{"compound": "Mg-Ag-Zn compound Mg₄Ag₅Zn", "system": "slab model of the (110) surface, ca. 9 Å thick", "method": "optB88-vdW", "remark": "doubtful", "electronic DOS in a window of about ±0.2 eV centered on the Fermi energy [states/eV per atom]": 0.361}
{"compound": "VIr₂TeSe₅", "space_group": "Cm", "method": "DFT-PBEsol", "cell volume per atom [Å3/atom]": 20.0}
{"compound": "Ti-Mn-Rh compound Ti₄Mn₃Rh", "space_group": "Pmmm", "system": "Cu_{Mn} defect (site 1 of 2), 1 out of 12", "method": "MACE-MPA-0 (machine-learned potential)", "substitution energy E_sub [eV]": 0.59}
{"compound": "Fe3Co2Pt4Ni", "space_group": "Pmm2", "system": "(110) surface, 6.4 Å film", "method": "EAM (force field)", "E_surf [J m-2]": 2.31}
{"compound": "MgB₂F₈", "space_group": "C2/m", "system": "Va_{F}× defect (site 1 of 3), 33-atom supercell", "method": "optB88-vdW", "total magnetization of the cell [Bohr magnetons]": 1, "maximum spin magnetic moment on a single atom [Bohr magnetons]": 0.591}
{"compound": "CdZn₃S₃Te", "space_group": "Cm", "system": "N_{S} defect (site 3 of 3), 1 out of 12", "method": "DFT-r2SCAN", "lattice constant a [Å]": 14.96, "cell length b [Å]": 3.831, "lattice constant c [Å]": 7.000, "avg. dopant–NN distance (4 neighbors) [Å]": 1.981, "change in cell volume per atom [%]": -3.429}
{"compound": "hafnium germanide (Hf₂Ge)", "space_group": "I4/mcm", "method": "TM", "electronic DOS in a window of about ±0.4 eV centered on the Fermi energy [states/eV per atom]": 0.432}
{"compound": "MoAl4", "space_group": "I4/m", "method": "DFT-PBEsol", "formation energy per atom [eV/atom]": -0.22}
{"compound": "(100)-oriented Cs₄Cl₃Br surface", "space_group": "I4/mmm", "system": "10.5 Å thick film", "method": "DFT-HSE06", "calculated electronic band gap [eV]": 5.42}
{"compound": "scandium rhodium copper boride (Sc₂Rh₅CuB₂)", "space_group": "P4/mbm", "system": "Li_{Cu} defect, 1 out of 4", "method": "DFT-PBEsol", "electronic DOS in a window of about ±0.4 eV centered on the Fermi energy [states/eV per atom]": 0.462}
{"compound": "MgZnO2", "space_group": "P2/m", "system": "Se substituting for O (next to 4 Mg and 2 Zn), 1 in 16", "method": "r²SCAN+D3(BJ)", "substitution energy E_sub [eV]": 6.36}
{"compound": "(001)-oriented TiPSe surface", "space_group": "Immm", "system": "12.0 Å thick film", "method": "r²SCAN+SOC", "electronic DOS in a window of about ±0.2 eV centered on the Fermi energy [states/eV per atom]": 0.401}
{"compound": "Fe-Pt-Pd compound FePt₄Pd", "system": "slab model of the (101) surface, approx. thickness 11 Å, Ni instead of the outermost Pt", "method": "DFT-HSE06", "remark": "doubtful", "vacuum work function [eV]": 4.38}
{"compound": "Co-Cu-Sn compound CoCu₅Sn₆", "space_group": "R-3", "system": "(11-20) face, 10.6 Å thick film", "method": "HSE03", "vacuum work function [eV]": 4.42}
{"compound": "barium gold oxide (Ba₂AuO₄)", "space_group": "I4/mmm", "system": "(001) face, 6.4 Å thick film", "method": "optPBE-vdW", "electronic DOS in a window of about ±0.2 eV centered on the Fermi energy [states/eV per atom]": 0.271}
{"compound": "palladium gallium antimonide (Pd₁₂GaSb₃)", "space_group": "P4/mmm", "system": "Pd_{Sb}× defect (site 2 of 2), 32-atom cell, chemical potentials of the pure elements", "method": "N12", "remark": "doubtful: it includes the strain energy of another functional's geometry", "ΔE_f [eV]": 1.54}
{"compound": "InAl₄As₄Sb", "space_group": "Cm", "method": "DFT-HSE06", "hole effective mass (harmonic mean over directions) [m_0]": 0.261}
{"compound": "Ta-Rh-Al compound TaRh₂Al", "space_group": "P4/mmm", "system": "(110) face, 4.1 Å thick film", "method": "DFT-HSE06", "electronic DOS in a window of about ±0.2 eV centered on the Fermi energy [states/eV per atom]": 0.527}
{"compound": "Cd5S3Se2", "space_group": "Imm2", "system": "(100) surface, 8.4 Å film", "method": "HISS", "calculated smallest valence-to-conduction band gap at the same k-point [eV]": 2.860}
{"compound": "Ge3Si3N8", "space_group": "P-6", "system": "Hf substituting for Ge, 1 in 6", "method": "DFT-r2SCAN", "calculated largest energy gap near the Fermi level [eV]": 3.613, "calculated energy gap between occupied and unoccupied states [eV]": 3.613}
{"compound": "Pd8Te", "space_group": "I4/mmm", "system": "(100) surface, 8.3 Å film", "method": "DFT-r2SCAN", "E_surf [J m-2]": 1.57}
{"compound": "niobium telluride (Nb₂Te₃)", "space_group": "C2/m", "system": "(100) face, 18.6 Å thick film", "method": "optB88-vdW", "vacuum work function [eV]": 4.68}
{"compound": "Hf-Fe-Zn compound Hf₂Fe₂Zn", "space_group": "P4/mbm", "system": "Va_{Hf}× defect, 30-atom supercell", "method": "DFT-HSE06", "electronic DOS in a window of about ±0.4 eV centered on the Fermi energy [states/eV per atom]": 0.527, "spin polarization near the Fermi level [%]": 3.96, "maximum spin magnetic moment on a single atom [Bohr magnetons]": 3.399}
{"compound": "CrPS₃Te", "space_group": "C2/m", "system": "isolated sheet, 2-layer", "method": "HISS", "calculated electronic band gap [eV]": 1.94}